First-principles data

DFT-r2SCAN run on a-In–Ga–Zn–O with cation ratio In:Ga:Zn = 5:1:3, O atom (bonded to 3 In and 1 Zn; to 2 In and 2 Zn without the defect; 2.19 Å from the defect) at an O vacancy (charge +2; the missing O was bonded to 2 In and 2 Zn; nearest metals In at 2.1 Å, Zn at 2.2 Å, In at 2.6 Å, Zn at 2.8 Å and In at 3.4 Å) (remark: such values missed their lab check; a learned potential made the glass) finished: quadrupole coupling C_Q of ¹⁷O = 2.20 MHz, field-gradient asymmetry η = 0.40
DFT-HSE06 run on HfO4Si (I41/amd), N-Si pair (N_O–Si_Hf), most stable geometry for each charge state (remark: not checked against measurements) finished: lowest principal value of the elastic dipole (positive if it expands the crystal) (charge -1, Fermi level at the valence band top) = -15.2 eV, middle principal value of the elastic dipole (positive if it expands the crystal) (charge -1, Fermi level at the valence band top) = -5.8 eV, highest principal value of the elastic dipole (positive if it expands the crystal) (charge -1, Fermi level at the valence band top) = 7.7 eV
r2SCAN molecular dynamics run on a-SiO2 with F (reconstructed), one impact of a neutral 35 eV Ar atom, impacting along the normal, in-plane distances 0.56 Å from F (1.4 Å below the top) and 0.92 Å from Si (2.3 Å below the top), at 0 K, when the force on the projectile peaks (remark: the slab is thin for this impact; one trajectory, not a mean; a learned potential made the glass) finished: depth of the projectile (below the host's highest atom, negative above it) = 0.25 Å
DFT-HSE06 run on rutile O2Sn (P42/mnm), Zn atom occupying a Sn lattice site, charge -1, spin 1/2, about Cs symmetry, nucleus: Sn with 6 O at 2.06 to 2.07 Å, 3.72 Å from the atom with the most spin (remark: the isotropic part lacks core polarization) finished: principal ¹¹⁹Sn hyperfine value (smallest in size) = 7.53 MHz, principal ¹¹⁹Sn hyperfine value (middle in size) = 8.73 MHz, principal ¹¹⁹Sn hyperfine value (largest in size) = 9.09 MHz
DD-RSH-CAM run on alpha-quartz GeO2, interstitial Ni (remark: a lower state may be missing; less sure for a partly filled d or f shell; the carriers may be the host's own; a charge may not be stable; the host's gap may be too wide; this method missed its lab check) finished: transition level above valence band (+3/+2) = 1.28 eV, transition level below conduction band (+3/+2) = 7.09 eV
r2SCAN on r2SCAN+rVV10 geometries run on F-terminated monoclinic HfO2(001) (7.6 bridging F/nm²), Cl atom (bonded to Zr; one of 2 alike) of intact adsorbed ZrCl4, coverage 0.95 × 10¹⁴ cm⁻² (remark: one of several forms of this termination; the surface is metastable, as it has a lower form) finished: Bader charge of Cl (ground state) = -0.58 e, Bader charge of Cl (with the core hole, counting its charge) = 0.10 e, adsorbate's gain of Bader electrons with the core hole (which overstates the charge transfer) = 0.17, range of the initial-state Cl 2p3/2 shifts over the like atoms (highest less lowest) = 0.26 eV
PBEsol ΔSCF on r2SCAN+rVV10 geometries run on (111) surface of TiN with a full NH overlayer where the next nitrogen layer would lie, C atom (in C5H5Mg; bonded to H, 2 C and Mg; one of 5 alike) of the adsorbed product of the step N-H* + MgCp2 → N-Mg(C5H5)* + CpH, coverage 1.08 × 10¹⁴ cm⁻² (remark: its lab check passed, but had no case like this; an idealized termination; the product may have lower forms; the hole is probably overscreened in this small cell) finished: core-level C 1s binding energy (from the Fermi level, calibrated to one measured line) = 285.11 eV
DFT-HSE06 run on Si vacancy near the SiO2/Si0.75Ge0.25(110) interface (Si0.75Ge0.25 strained to Si), Si0.75Ge0.25 side of interface 1, d = 4.7 Å, NN = 1 Ge + 3 Si (remark: one site in one model; this method missed its lab check) finished: effective correlation energy U (charge -1) = 0.21 eV
HSE06 (partly with r2SCAN force constants) + T-matrix and Boltzmann transport run on cubic diamond (C), interstitial Li, charge state q = 0, spin S = 1/2, defect density 1×10²⁰ cm⁻³ (remark: the same calculation in r2SCAN missed its lab check; leaves out scattering by the defect's spin or reorientation; from a small supercell, whose images affect the defect strongly) finished: lattice thermal conductivity at 300 K (free paths limited by boundaries to 20 nm) = 66.4 W/(m K), lattice thermal conductivity at 300 K (free paths limited by boundaries to 100 nm) = 196 W/(m K), lattice thermal conductivity at 300 K (free paths limited by boundaries to 1000 nm) = 497 W/(m K)
r2SCAN+rVV10 run on F-terminated Ge(111) (one F per surface Ge atom), etch step (*Ge)2GeF2 + H2O(g) → (*Ge)GeF2(OH) + *GeH (H2O breaking the Ge-Ge back bond; once the site has reacted with 1 F2), cell area 1.25 nm² (remark: an adsorbed atom starts beneath the surface) finished: Ge-O distance at the transition state (a bond that the reaction forms) = 1.84 Å, Ge-H distance at the transition state (a bond that the reaction forms) = 1.69 Å, O-H distance at the transition state (a bond that the reaction breaks) = 1.32 Å, Ge-Ge distance at the transition state (a bond that the reaction breaks) = 3.84 Å, lower bound on the transition state's imaginary frequency = 682 cm-1
DLPNO-CCSD(T)/CBS//B3LYP-D4 plus ωB97M-V/SMD solvation run on SiH3-H + H2SO5 reaction (Si–H oxidation, aqueous), 3 additional explicit water molecules, 1 M preassociated etchant, single-step oxidation (remark: this method missed its lab check) finished: Gibbs energy of the reactant complex relative to the separated reactants (25 °C) = 27.3 kJ/mol, Gibbs energy of the transition state relative to the separated reactants (Si-O forms, H-O forms, Si-H breaks, O-O breaks and 2 H transfers, 25 °C) = 126.2 kJ/mol, Gibbs energy of the product complex relative to the separated reactants (25 °C) = -417.6 kJ/mol
PBEsol (partly with r2SCAN force constants) + T-matrix and Boltzmann transport run on 3C-CSi (F-43m), interstitial Mn, charge state +2, 5 unpaired electrons, free-carrier scattering neglected, defect concentration 1 × 10²⁰ cm⁻³, T = 300 K, RTA (remark: the same calculation in r2SCAN missed its lab check on dopants that give free carriers; the defect's scattering is probably a little low; leaves out scattering by the defect's spin or reorientation; may not be converged in the phonon mesh) finished: phonon frequency (below which 50% of the heat is carried) = 2.6 THz, phonon mean free path (below which 50% of the heat is carried) = 1100 nm
DFT-HSE06 run on β-N4Si3, Bi atom occupying a Si lattice site, charge 0, spin 1/2, about Cs symmetry, nucleus: N with 2 Si at 1.67 to 1.69 Å and 1 Bi at 2.11 Å, with the most spin, mean of 2 alike (remark: this charge is never the stable one) finished: principal ¹⁴N hyperfine value (smallest in size) = 45.3 MHz, principal ¹⁴N hyperfine value (middle in size) = 45.7 MHz, principal ¹⁴N hyperfine value (largest in size) = 82.2 MHz, core-polarization part of the isotropic ¹⁴N hyperfine coupling = -11.5 MHz
RPBE//r2SCAN+rVV10 run on fluorinated m-ZrO2(-111) with 18.0 F/nm², reaction Zr(C2H5)3* + F* → Zr vacancy + ZrF(C2H5)3(g) at a top Zr atom (originally bonded to 6 F; already out on the surface, 6.4 Å from its lattice site), surface: rebuilt, cell area: 1.33 nm² (remark: not checked against measurements; the last uptake includes an O atom's return to its site; the surface has many rebuilt forms, and lower ones may exist; the surface is metastable, as it has a lower form) finished: desorption energy of the etch product = 0.38 eV
HSE06 on r2SCAN+rVV10 geometries run on ZrO2 in the tetragonal P42/nmc phase with 12.5% cerium substitution on the cation sublattice, epitaxially strained to the (001) plane of the polar phase at +2% biaxial strain, in its own lowest-energy orientation, single Zr28Ce4O64 SQS (remark: the same calculation in r2SCAN+rVV10 missed its lab check; the tetragonal cell is distorted, and is tetragonal only on average) finished: energy relative to the polar Pca21 film = -32.8 meV per formula unit
HSE06 ΔSCF on r2SCAN geometries run on β-Ga2O3, Ca-Ga pair (Ca_Ga–Ga_i), charge +2, on the Ga site with 4 O at 1.84 to 1.87 Å and the Ga site with 6 O at 1.94 to 2.07 Å, atom: Ca with 7 O at 2.05 to 2.59 Å, part of the defect (remark: such values missed their lab check, which had only other elements) finished: core-level Ca 2p binding-energy shift (relative to Ca on Ga's site at charge -1) = 1.62 eV
HSE06 at r2SCAN's lattice run on wurtzite GaN, Be-vacancy pair (Be_Ga–V_N), charge +2, Cs symmetry, local vibrational mode: the highest of 5 finished: harmonic wavenumber = 816 cm-1
r2SCAN on HSE06 geometries run on α-Al2O3 (R-3c), Hg on Al's site, charge +1, spin 1, about C3 symmetry, nucleus: Hg with 6 O at 2.06 to 2.17 Å, part of the defect and with the most spin (remark: the isotropic part lacks core polarization) finished: isotropic ¹⁹⁹Hg hyperfine coupling a = -1104 MHz, axial ¹⁹⁹Hg hyperfine coupling b (A∥ = a + 2b) = -10.7 MHz
HSE06 on r2SCAN geometries run on amorphous In-Zn-O with In:Zn = 2:1, O atom (bonded to 2 In and 2 Zn; 2.67 Å from the defect) at an O vacancy holding one H (charge +1; as H on metal; the missing O was bonded to 4 In; nearest metals In at 1.9 Å, In at 2.1 Å, In at 2.4 Å, In at 2.6 Å and In at 3.3 Å) (remark: such values missed their lab check; a learned potential made the glass; the sign means little, as η is near 1) finished: quadrupole coupling C_Q of ¹⁷O = 3.49 MHz
DFT-r2SCAN run on Nb (Im-3m), interstitial Cl, ground-state configuration, Cl adjacent to 6 Nb finished: vibrational energy ħω of Cl in the fixed host (lowest of three modes) = 38 meV, vibrational energy ħω of Cl in the fixed host (middle of three modes) = 38 meV, vibrational energy ħω of Cl in the fixed host (highest of three modes) = 58 meV
r2SCAN+rVV10//rev-vdW-DF2 run on the reaction Al(CH3)2Cl* → Al(CH3)2* + Cl* on Al-terminated RuAl(100) precovered with 2.5 (EtCp) per nm², 1.61 nm² cell (remark: the same calculation in rev-vdW-DF2 missed its lab check on clean surfaces' barriers; the saddle has no imaginary mode on a rigid slab; the layer rearranges into a higher form than its reference, and a lower one may exist; the search may have missed a lower arrangement of the layer; the clean surface's cell may differ in width; it binds differently on the clean surface) finished: energy of the transition state less that on the clean surface, both relative to the gas = 0.88 eV
r2SCAN+rVV10 run on WF6 adsorbed on AlN(0001) with 3/4 ML F (three F per four top Al atoms), non-dissociative adsorption, θ = 1.00 nm⁻² (remark: not checked against measurements; the slab has an unscreened polarization field; a bond of the surface opens) finished: adsorption energy (negative if bound) = -2.32 eV
RPBE//rev-vdW-DF2 run on reaction HCOOH* → COOH* + H* on Ir(111) precovered with 1.9 hfac per nm², 1.61 nm² cell, hfac: hexafluoroacetylacetonate (remark: the clean surface's cell may differ in width) finished: energy of the transition state less that on the clean surface, both relative to the gas = 0.28 eV
binary-encounter-Bethe (BEB) theory on G0W0 levels//ωB97X-D3(BJ) run on gaseous SbH2(vinyl), name: dihydrido(vinyl)antimony (remark: not checked against measurements) finished: electron energy at the peak of the ionization cross section = 61 eV